r²SCAN+D3(BJ) predicts that Te substituting for Cl (2-fold site) in NbCl3I (space group C2/m) (1 in 18) (remark: doubtful: it includes the strain energy of another functional's geometry) has a substitution energy of 2.35 eV.
WC predicts that a tellurium-on-bromine substitution in Li₄CuNBr₂ (space group Immm) (1 out of 10) (remark: doubtful: it includes the strain energy of another functional's geometry) has a substitution energy of 1.63 eV.
r²SCAN+SOC gives a tantalum-on-hafnium substitution (6-fold site) in Hf₅Si₄ (space group P4₁2₁2) (1 out of 20) (remark: doubtful: it includes the strain energy of another functional's geometry) a substitution energy of 0.05 eV.
vdW-DF3-opt1 predicts that Ga substituting for Mo (site 1 of 2) in MoN (space group P63/mmc) (1 in 16) (remark: doubtful: it includes the strain energy of another functional's geometry) has a substitution energy of 2.25 eV.
r²SCAN+D3(BJ) predicts that a magnesium-on-silver substitution in SrScAgTe₃ (space group P2₁/m) (1 out of 4) has a substitution energy of -0.51 eV.
PET-OMat-S (machine-learned potential) gives a silicon-on-gallium substitution in Na₃GaI₄ (space group I4/mmm) (1 out of 4) a substitution energy of 2.55 eV.
MACE-MPA-0 (machine-learned potential) gives Sb substituting for Te (site 2 of 3) in Cd5ZnSe3Te3 (space group P3m1) (1 in 9) a substitution energy of 1.23 eV.
GGA-PBEsol predicts that Au substituting for Bi (5-fold site) in BaAg2Bi2 (space group Cmme) (1 in 12) has a substitution energy of 0.50 eV.
HSE gives a chromium-on-aluminum substitution (6-fold site) in sillimanite (Al₂SiO₅) (space group Pnma) (1 out of 8) a substitution energy of 2.06 eV.
PET-OMAD-S (machine-learned potential) predicts that a platinum-on-molybdenum substitution (10-fold site) in MoAl₄ (space group Cm) (1 out of 6) has a substitution energy of -0.86 eV.
GGA-PBEsol predicts that Sn substituting for In in Ca3Pt8In (space group R3m) (1 in 4) has a substitution energy of 0.25 eV.
r²SCAN+D3(BJ) gives a gallium-on-silicon substitution in Ge₃SiC₄ (space group Pm) (1 out of 4) a substitution energy of -0.15 eV.
r²SCAN predicts that an oxygen-on-sulfur substitution in a sheet of SnS₂ (1 out of 24) has a substitution energy of -1.49 eV.
PET-OMAD-S (machine-learned potential) predicts that an arsenic-on-silicon substitution in Ag₃SiTe₄ (space group I4̄2m) (1 out of 5) has a substitution energy of 0.56 eV.
r²SCAN+rVV10 predicts that Tc substituting for Mn in RbMnO4 (space group Pnma) (1 in 4) has a substitution energy of -1.34 eV.
r²SCAN predicts that a hafnium-on-titanium substitution in TiNb₄WC₄ (space group P1̄) (1 out of 4) has a substitution energy of 0.25 eV.
MACE-MPA-0 (machine-learned potential) predicts that a bismuth-on-phosphorus substitution (site 4 of 8) in Ta₃Nb₅P₈ (space group Cm) (1 out of 16) has a substitution energy of 3.66 eV.
GGA-PBEsol predicts that a hydrogen-on-carbon substitution (4-fold site) in Al₈C₃N₄ (space group R3̄m) (1 out of 9) has a substitution energy of 0.81 eV.
BEEF-vdW predicts that Ga substituting for Al in WCrFeAl (space group F-43m) (1 in 8) (remark: doubtful: it includes the strain energy of another functional's geometry) has a substitution energy of 0.55 eV.
r²SCAN predicts that a cobalt-on-silver substitution in Ag₂IrF₆ (space group P3̄1m) (1 out of 6) has a substitution energy of -1.56 eV.
vdW-DF3-opt1 gives a niobium-on-zirconium substitution in Sc₄ZrRh₅ (space group P4/mmm) (1 out of 4) (remark: doubtful: it includes the strain energy of another functional's geometry) a substitution energy of 1.18 eV.
PET-MAD-S 1.6 (machine-learned potential) gives a cadmium-on-palladium substitution in Pd₂AuAl (space group P4/mmm) (1 out of 16) a substitution energy of 1.00 eV.
GGA-PBEsol predicts that a boron-on-carbon substitution (next to 6 V) in VTaCSi (space group P3̄m1) (1 out of 8) has a substitution energy of 0.31 eV.
SevenNet-0+D3(BJ) (machine-learned potential) gives S substituting for O (next to 2 Ge and 1 Si) in GeSiO4 (space group Cmmm) (1 in 32) (remark: doubtful) a substitution energy of 5.87 eV.
r²SCAN gives an arsenic-on-indium substitution in InSb (space group P3m1) (1 out of 18) a substitution energy of 1.57 eV.
MACE-MPA-0 (machine-learned potential) predicts that a tellurium-on-selenium substitution (site 5 of 5) in SnGe₅SSe₅ (space group Pm) (1 out of 10) (remark: doubtful: it relaxed to a cell whose proportions differ from the given one's by over 8%) has a substitution energy of -0.01 eV.
MACE-MPA-0+D3(BJ) (machine-learned potential) gives a cadmium-on-gallium substitution in In₃Ga₂AlSb₆ (space group P4̄m2) (1 out of 4) a substitution energy of 0.41 eV.
r²SCAN predicts that a lanthanum-on-barium substitution (6-fold site) in Ba₄RhO₆ (space group I4/mmm) (1 out of 12) has a substitution energy of -2.62 eV.
SOGGA gives a gold-on-platinum substitution in Ca₂RhPt₃ (space group R3̄m) (1 out of 12) a substitution energy of 0.58 eV.
GGA-PBEsol predicts that Ta substituting for Ti (14-fold site) in Ti3Ru (space group P4/mmm) (1 in 24) has a substitution energy of -0.02 eV.
HSE gives Ga substituting for Fe in Co2FeSi (space group Fm-3m) (1 in 8) (remark: doubtful: it includes the strain energy of another functional's geometry) a substitution energy of 1.04 eV.
GGA-PBEsol gives Cu substituting for Zn in BeZnS2 (space group I-42d) (1 in 8) a substitution energy of 1.74 eV.